Calculated properties

Ir1 Ni9 Zn2 (P4/mmm)
functional: DFT (r2SCAN)
reflectance at 450 nm: 63 %
reflectance at 550 nm: 68 %
reflectance at 633 nm: 69 %
reflectance at 650 nm: 70 %

Cu2 Eu1 Si2 (I4/mmm)
functional: DFT (r2SCAN)
reflectance at 450 nm: 38 %
reflectance at 550 nm: 43 %
reflectance at 633 nm: 46 %
reflectance at 650 nm: 45 %

Ti2Zn3Ga3 (Pmmm)
functional: DFT (r2SCAN)
reflectance at 450 nm: 48 %
reflectance at 550 nm: 52 %
reflectance at 633 nm: 50 %
reflectance at 650 nm: 50 %

YZn (Cmcm)
functional: DFT (r2SCAN)
reflectance at 450 nm: 38 %
reflectance at 550 nm: 58 %
reflectance at 633 nm: 61 %
reflectance at 650 nm: 60 %

ZrTiFe (Imma)
functional: DFT (r2SCAN)
reflectance at 450 nm: 53 %
reflectance at 550 nm: 60 %
reflectance at 633 nm: 60 %
reflectance at 650 nm: 60 %

Ir4 Ni1 Rh1 (P4/mmm)
functional: DFT (r2SCAN)
reflectance at 450 nm: 74 %
reflectance at 550 nm: 76 %
reflectance at 633 nm: 77 %
reflectance at 650 nm: 77 %

Zn2InSn2 (P4/mbm)
functional: DFT (r2SCAN)
reflectance at 450 nm: 89 %
reflectance at 550 nm: 88 %
reflectance at 633 nm: 88 %
reflectance at 650 nm: 88 %

As3 Ca2 Ga1 Pt7 (I-4m2)
functional: DFT (r2SCAN)
reflectance at 450 nm: 47 %
reflectance at 550 nm: 55 %
reflectance at 633 nm: 57 %
reflectance at 650 nm: 58 %

As2 Ba1 Pd2 (P21/m)
functional: DFT (r2SCAN)
reflectance at 450 nm: 23 %
reflectance at 550 nm: 47 %
reflectance at 633 nm: 55 %
reflectance at 650 nm: 57 %

LaIrZn (Pnma)
functional: DFT (r2SCAN)
reflectance at 450 nm: 55 %
reflectance at 550 nm: 56 %
reflectance at 633 nm: 54 %
reflectance at 650 nm: 54 %

Rh1 Sr2 Zn2 (C2/m)
functional: DFT (r2SCAN)
reflectance at 450 nm: 54 %
reflectance at 550 nm: 58 %
reflectance at 633 nm: 56 %
reflectance at 650 nm: 54 %

Ba1 Ge2 In1 (Pnma)
functional: DFT (r2SCAN)
reflectance at 450 nm: 52 %
reflectance at 550 nm: 56 %
reflectance at 633 nm: 53 %
reflectance at 650 nm: 52 %

Au1 Hf1 Pd1 Pt1 (I-4m2)
functional: DFT (r2SCAN)
reflectance at 450 nm: 51 %
reflectance at 550 nm: 49 %
reflectance at 633 nm: 55 %
reflectance at 650 nm: 54 %

Nb6RuZn (Pm-3)
functional: DFT (r2SCAN)
reflectance at 450 nm: 62 %
reflectance at 550 nm: 66 %
reflectance at 633 nm: 70 %
reflectance at 650 nm: 71 %

Au2 La1 Sb1 (Pmmn)
functional: DFT (r2SCAN)
reflectance at 450 nm: 44 %
reflectance at 550 nm: 51 %
reflectance at 633 nm: 54 %
reflectance at 650 nm: 56 %

P2 Sr1 Zr1 (R3m)
functional: DFT (r2SCAN)
reflectance at 450 nm: 27 %
reflectance at 550 nm: 30 %
reflectance at 633 nm: 44 %
reflectance at 650 nm: 46 %

Ga1 Ir1 Ru1 Zr1 (F-43m)
functional: DFT (r2SCAN)
reflectance at 450 nm: 43 %
reflectance at 550 nm: 52 %
reflectance at 633 nm: 54 %
reflectance at 650 nm: 54 %

Mg12AgIn3 (P4/mmm)
functional: DFT (r2SCAN)
reflectance at 450 nm: 83 %
reflectance at 550 nm: 82 %
reflectance at 633 nm: 86 %
reflectance at 650 nm: 86 %

Sr2Ag3AuGa4 (P-4m2)
functional: DFT (r2SCAN)
reflectance at 450 nm: 65 %
reflectance at 550 nm: 73 %
reflectance at 633 nm: 75 %
reflectance at 650 nm: 75 %

In3 Pt4 Sc1 (I4/mmm)
functional: DFT (r2SCAN)
reflectance at 450 nm: 45 %
reflectance at 550 nm: 55 %
reflectance at 633 nm: 65 %
reflectance at 650 nm: 67 %

Au1 Cu1 Hf1 Ti1 (P4mm)
functional: DFT (r2SCAN)
reflectance at 450 nm: 55 %
reflectance at 550 nm: 57 %
reflectance at 633 nm: 55 %
reflectance at 650 nm: 53 %

In1 Ir4 Mg1 Sc2 (P4/mmm)
functional: DFT (r2SCAN)
reflectance at 450 nm: 44 %
reflectance at 550 nm: 53 %
reflectance at 633 nm: 64 %
reflectance at 650 nm: 65 %

Hf2 Mg1 Pt9 (P4/mmm)
functional: DFT (r2SCAN)
reflectance at 450 nm: 62 %
reflectance at 550 nm: 61 %
reflectance at 633 nm: 57 %
reflectance at 650 nm: 56 %

ordered BaZn2Ge0.5Si1.5 (P-4m2)
functional: DFT (r2SCAN)
reflectance at 450 nm: 55 %
reflectance at 550 nm: 49 %
reflectance at 633 nm: 46 %
reflectance at 650 nm: 45 %